NbO(AsO₄) [P4/n, no. 85], at T = 300 K
functional: DFT (r2SCAN)
lattice thermal conductivity: 9.1 W/(m K)
isotopically pure lattice thermal conductivity: 9.2 W/(m K)
lattice thermal conductivity in 100 nm grains: 6.0 W/(m K)
lattice thermal diffusivity: 3.9 mm²/s
isochoric heat capacity: 2.36 MJ/(m³ K)
heat capacity weighted anharmonic linewidth percent of frequency: 1.3

TiRhBi [F4̄3m, no. 216], at T = 600 K
functional: DFT (r2SCAN)
frequency below which heat is carried in 100 nm grains (50%): 63 cm-1
frequency below which heat is carried in 100 nm grains (90%): 109 cm-1

BaSi4O9 [P-6c2]
functional: DFT (r2SCAN)
electron Frohlich coupling: 3.00
electron polaron binding: 196 meV
electron polaron mass: 1.2 m_e
mean longitudinal polar phonon: 62 meV

Ba4Zn3F14 [P-62m]
functional: DFT (r2SCAN)
remark: signs depend on the cell's orientation
second-harmonic coefficient (d11): -0.26 pm/V

chalcopyrite Ga2AsP [I-42d], As 3d core level, reference: arsenic, in space group 166
functional: DFT (r2SCAN)
binding energy from the valence band top: 40.36 eV
binding energy shift: -1.34 eV
initial state part of the shift: -1.68 eV
screening part of the shift: 0.34 eV

ZnMnO(PO₄) [C2/c, no. 15], at T = 300 K
functional: r2SCAN+U
lattice thermal conductivity: 1.9 W/(m K)
isotopically pure lattice thermal conductivity: 1.9 W/(m K)
lattice thermal conductivity in 100 nm grains: 1.8 W/(m K)
lattice thermal diffusivity: 0.76 mm²/s
isochoric heat capacity: 2.53 MJ/(m³ K)
heat capacity weighted anharmonic linewidth percent of frequency: 5.8

CuSi [Immm, no. 71]
functional: DFT (r2SCAN)
resistivity rise at 300 K: 0.39 % per K
resistivity at 77 K: 0.90 μΩ cm
resistivity of 8nm wire along best of three axes at 300 K: 14 μΩ cm
current weighted mean free path at 300 K: 17 nm
Drude lifetime at 300 K: 15 fs
electronic thermal conductivity by Wiedemann Franz at 300 K: 98 W/(m K)

Ba2CaCuCr2F14 [C2/c]
functional: r2SCAN+U
magnetic moment: 0.25 μB/atom